DFT results

compound  space group  system  functional  remark  result
Rh5ZnTi2  I4/mmm  -  PBEsol  -  calculated band gap 0.00 eV
In8As3Sb5  C222  -1.6% uniaxial strain parallel to [100]  r²SCAN  -  N(E) within ~0.4 eV of EF 0.401 states/eV per atom; axial stress under uniaxial loading (tensile positive) -1.097 GPa
Pt3Ir  Pm-3m  -  rMS-RPBEl  -  V/N 14.7 A^3/atom
AlLuC  Cmcm  in the unit cell of YAlC  HSE06  -  calculated band gap 0.00 eV
HfInNaF6  P312  +3% isotropic strain within the (10-10) plane  PET-MAD-S 1.6 (machine-learned potential)  -  energy relative to the unstrained structure 2.596 meV/atom; average in-plane stress (tensile positive) 0.714 GPa
Ti7Cu2Co5  P4/mmm  -  PBEsol  -  N(E) within ~0.4 eV of EF 1.195 states/eV per atom
3R-Ta2CS2  -  +2% isotropic strain within the (0001) plane  LDA  -  calculated band gap 0.00 eV
Ag4Pt5  I4/mmm  -  PBEsol  -  N(E) within ~0.2 eV of EF 0.648 states/eV per atom
IrCr5  P4/mmm  under an applied pressure of 8 GPa  LDA  doubtful  magnetic moment 0.00 μ_B/atom
Sn4Ag3LiBa2  P-4m2  -  optB88-vdW  -  N(E) within ~0.2 eV of EF 0.543 states/eV per atom
NbLiCl6  R-3  -  SevenNet-l3i5 (machine-learned potential)  -  min. optical phonon freq. at Γ (imag. as negative) 55.17 cm⁻¹
ZnAg2GeS2Se2  Fmm2  -  SevenNet-0 (machine-learned potential)  -  min. optical phonon freq. at Γ (imag. as negative) 40.83 cm⁻¹